Compound; Space group; Case; Functional; Remark; Result; measured
Hf3TiBi4; Pmmn, No. 59; neutral Hf vacancy (V_Hf) (next to 5 Bi, 3 Hf and 1 Ti), relative to the pure elements, supercell of 32 atoms; OFR2; doubtful: it includes the strain energy of another functional's geometry; defect formation enthalpy ΔHf 2.18 eV; -
α-K3NiO2; -; neutral Ni vacancy (V_Ni), relative to the pure elements, supercell of 24 atoms; r2SCAN; -; defect formation enthalpy ΔHf 1.48 eV; -
Ta2NbMo5; I4/mmm, No. 139; (100) surface, slab thickness = 6.7 Å; r2SCAN; -; DOS within ~0.2 eV of EF 1.053 states/eV per atom; -
ScPtIn2; Cmcm, No. 63; In-site Ag (Ag_In), substitution level 1/16; r2SCAN; -; energy of substitution 0.60 eV; -
NbW2MoTe8; Pmm2, No. 25; -; r2SCAN-L; doubtful: the average over energy may be far from the value at the Fermi level itself, and can even change the other way; DOS within ~0.4 eV of EF 0.344 states/eV per atom; -
BaAg2Sn2; I4/mmm, No. 139; (100) surface, slab thickness = 9.6 Å; r2SCAN; -; surface energy γ 0.74 J/m2; -
CoPtCu12; R-3, No. 148; -; PBEsol; not the ground state; atomic volume 11.6 A^3/atom; -
Ca2ScAgTe4; P2/m, No. 10; Ca-site Cu (Cu_Ca) (site 2 of 2), substitution level 1/8; HSE06; -; "calculated widest band gap in the vicinity of the Fermi level 0.543 eV; calculated energy of the lowest unoccupied state relative to the highest occupied state 0.000 eV"; -
Fr2ZnF5; P4/mmm, No. 123; neutral F vacancy (V_F) (6-fold site), relative to the pure elements, supercell of 32 atoms; PET-MAD-S 1.6 (machine-learned potential); -; defect formation enthalpy ΔHf -0.24 eV; -
Ag2TeS; Cmc21, No. 36; (100) surface, slab thickness = 11.1 Å; r2SCAN+rVV10; -; E_vac − E_CBM 4.45 eV; -
WMo2VTe8; P3m1, No. 156; neutral Te vacancy (Vac_Te) (site 4 of 8), relative to the pure elements, supercell of 36 atoms; r2SCAN; doubtful: it includes the strain energy of another functional's geometry; defect formation enthalpy ΔHf 1.78 eV; -
Ga6AlP6As; R3m, No. 160; -; HLE17; -; "calculated widest band gap in the vicinity of the Fermi level 1.706 eV; calculated energy of the lowest unoccupied state relative to the highest occupied state 1.706 eV"; -
La4PdAg3; P4/mmm; -; PBEsol; -; heat of formation -0.34 eV/atom; -
zinc-blende InP; F-43m; (110) surface, 18.7 Å film; r2SCAN; -; surface energy γ 0.73 J/m2; surface energy 0.86 J/m² ((110) face, fracture surface energy)
Hf5IrGa2; Fmmm, No. 69; neutral Ga vacancy (V_Ga), 32-site supercell; HSE06; -; DOS within ~0.4 eV of EF 0.770 states/eV per atom; -
Nb7Mn6; R-3m, No. 166; (10-11) surface, slab thickness = 12.6 Å; r2SCAN; -; "DOS within ~0.2 eV of EF 0.865 states/eV per atom; near-EF spin polarization 2.14 %; maximum local spin moment 4.011 μB"; -
Zn4Si3GeO12; Cm, No. 8; -; rigid-ion Morse (force field); -; frequency of the highest optical mode at Γ in the computed cell 1054 cm^-1; -
InCrO3; Pnma; (001) surface, 7.7 Å film; r2SCAN; not the ground state; valence band maximum below the vacuum level 5.15 eV; -
Sc4Rh2AuCu; R-3m; -; r2SCAN; -; atomic volume 17.4 A^3/atom; -
Cs2NbSBr5; I4mm, No. 107; neutral Br vacancy (V_Br) (site 1 of 2), relative to the pure elements, supercell of 36 atoms; LDA; doubtful: it includes the strain energy of another functional's geometry; defect formation enthalpy ΔHf 2.04 eV; -
Fe2TlS2; I4/mmm, No. 139; Fe-site Co (Co_Fe), substitution level 1/10; PBEsol; -; DOS within ~0.4 eV of EF 0.535 states/eV per atom; -
PdAu5Cu4; Cmmm; -; HSE06; -; heat of formation -0.12 eV/atom; -
RhPtPd2Ga2; -; (110)-cut slab, approximately 7 Å thick, indexed in the unit cell of the ordered structure; HSE06; -; DOS within ~0.2 eV of EF 0.386 states/eV per atom; -
Ru4Ir; R-3m, No. 166; (10-11) surface, slab thickness = 9.2 Å; PBEsol; -; calculated electronic band gap 0.00 eV; -
Rb2Cu2Mn2TeS3; C2; -; LDA; "not the ground state; doubtful: it includes the strain energy of another functional's geometry"; energy relative to the composition-weighted average of RbCuMnTe2 and RbCuMnS2 in their I-4m2 forms 23.04 meV per atom; -
In3GaP3As; P3m1, No. 156; neutral P vacancy (V_P) (next to 4 In), relative to the pure elements, supercell of 32 atoms; HSE06; doubtful: it includes the strain energy of another functional's geometry; defect formation enthalpy ΔHf 2.69 eV; -
LaAg2Zn; -; (11-20)-cut slab, roughly 11 angstroms thick, using the ordered phase's crystallographic axes, outermost silver atoms replaced by lithium; PBEsol; -; DOS within ~0.2 eV of EF 0.951 states/eV per atom; -
CsTlO2; R-3m, No. 166; (11-20) surface, slab thickness = 7.1 Å; HSE06; -; valence band maximum below the vacuum level 4.91 eV; -
Ba5Sb4; P21/c, No. 14; Sb-site S (S_Sb) (7-fold site), substitution level 1/16; PBEsol+D3(BJ); doubtful: it includes the strain energy of another functional's geometry; energy of substitution -2.29 eV; -
RbLi2SbSe4; I-42m, No. 121; neutral Sb vacancy (V_Sb), 64-site supercell; r2SCAN; -; "average outward displacement of the defect's nearest neighbors -0.714 Å; maximum host-atom displacement 1.923 Å"; -
SnSi11; C222, No. 21; neutral Sn antisite on the Si site (Sn_Si) (site 5 of 5), 24-atom supercell, Sn-rich conditions; r2SCAN+rVV10; doubtful: it includes the strain energy of another functional's geometry; defect formation enthalpy ΔHf 0.75 eV; -
Sc2PBi; R-3m; neutral P vacancy, 28-atom cell, from the pure elements; HSE06; doubtful: it includes the strain energy of another functional's geometry; defect formation enthalpy ΔHf 4.08 eV; -